DFT results

Q: What does r²SCAN+rVV10 give for La6SnP2Se3 [C2/m]?
A: The La 5d orbital occupancy per atom is 2.0, the La 4f orbital occupancy per atom is 0.2, the centre of gravity of the occupied La 4f states with respect to the Fermi energy is -2.17 eV, the Sn 5s orbital occupancy per atom is 1.3, the centre of gravity of the occupied Sn 5s states with respect to the Fermi energy is -6.81 eV and the Sn 5p orbital occupancy per atom is 2.9.